r2SCAN meta-GGA gives IrFe₃ in Fm3̄m a mean Bader charge (Fe) of 0.41 e and a mean Bader charge (Ir) of -1.24 e. r2SCAN meta-GGA gives Sc₃Sb₂S in P3̄m1 an elastic constant (C11) of 132 GPa, an elastic constant (C12) of 40.5 GPa, an elastic constant (C13) of 56.8 GPa, an elastic constant (C33) of 131 GPa, an elastic constant (C44) of 65.0 GPa and an elastic constant (C14) of 15.4 GPa. r2SCAN+rVV10 gives GaCsS₂-mC16 an electron mass (at 5° from the normal to the ab plane) of 0.45 m_e, an electron mass (at 5° from a) of 0.77 m_e and an electron mass (along b) of 6.5 m_e. r2SCAN+rVV10 gives ZrCu₂TlCl₈ in P1̄ a sizes of spin moments (with spin-orbit coupling, Cu) of 0.33 μB. r2SCAN + spin-orbit coupling predicts that BaSeO₄ (barium selenate) in Pnma has a valence spin splitting of 0.00 meV, a valence spin splitting coefficient α of 0.00 eV Å, a conduction spin splitting of 0.00 meV and a conduction spin splitting coefficient α of 0.00 eV Å. r2SCAN+rVV10 predicts that UCrS₄ in P2/m has a mean Bader basin volume (Cr) of 10.1 Å³, a mean Bader basin volume (U) of 18.1 Å³ and a mean Bader basin volume (S) of 26.6 Å³. r2SCAN meta-GGA gives In₂Cu₄MnSc in P4/mmm a bulk modulus of 108 GPa. r2SCAN+rVV10 gives C₂₀H₂₀N₄O₁₈Tb₂ in P1̄ an electrons per atom (filled shells, N 2p) of 3.7, a band centre from the valence band top (filled shells, N 2p) of -5.10 eV, an electrons per atom (filled shells, H 1s) of 0.5, a band centre from the valence band top (filled shells, H 1s) of -7.04 eV, an electrons per atom (filled shells, Tb 5d) of 1.2 and a band centre from the valence band top (filled shells, Tb 5d) of -4.65 eV. r2SCAN meta-GGA predicts that Cs4CaZn3F12 in R-3m has a r2SCAN gap without the coupling of 6.08 eV. r2SCAN meta-GGA gives In₃RuSc in Pm3̄m an absorption of a small sphere in water (400 to 700 nm) of 13 μm²/μm³ and an absorption of a small sphere in water (700 to 1350 nm) of 4.7 μm²/μm³. r2SCAN meta-GGA gives MgRa₂PoO₆ in Fm3̄m a calculated least direct gap of 0.82 eV and a calculated band gap with spin-orbit coupling of 0.86 eV. r2SCAN meta-GGA gives MgNiAs in P4/nmm a states at the Fermi level of 0.51 per eV per atom. r2SCAN+U predicts that NpPtCoO₆ in P3̄1c has a calculated least direct gap of 1.65 eV and a calculated band gap with spin-orbit coupling of 1.57 eV. r2SCAN meta-GGA gives InAu₂PdBa₈ in P2/m a nearest neighbours (Ba–Pd) of 3.15 Å, a nearest neighbours (Ba–Au) of 3.30 Å and a nearest neighbours (Ba–In) of 3.46 Å. HSE06 hybrid DFT predicts that Ra3TiTa2O9 in P-1 has a sizes of the largest moments within atomic spheres (Ti) of 1.21 μB. r2SCAN meta-GGA gives Rh₅Sc₂Ge in Pbam an interband ε2 (0.5 eV) of 92, an interband ε2 (0.75 eV) of 58, an interband ε2 (1 eV) of 36, an interband ε2 (1.25 eV) of 18, an interband ε2 (1.5 eV) of 17 and an interband ε2 (2 eV) of 24.